Calculations on gaseous CH2=CF⁻ (singlet, anion of: 1-fluorovinyl radical) with ωB97X-D3(BJ) yield a charge on the F atom from Hirshfeld population analysis (HPA) of -0.24 e, a Hirshfeld partial charge on the carbon bearing no hydrogen of -0.41 e and a net Hirshfeld charge on the CH2 fragment of -0.35 e.